Simulation summary

With r2SCAN meta-GGA, we obtain for Mn16SiGe (C2/m) a mean Si–neighbor distance (12 nearest neighbors) of 2.523 Å and a mean Ge–neighbor distance (12 nearest neighbors) of 2.547 Å.
Calculations on ordered Rh7Si0.5Ge0.5 (Fmm2, orthorhombic) with r2SCAN meta-GGA yield a mean Si–neighbor distance (12 nearest neighbors) of 2.671 Å.
With r2SCAN+rVV10, we obtain for Ni10Se4SiSn (Cmmm, orthorhombic) a mean Si–neighbor distance (12 nearest neighbors) of 2.500 Å.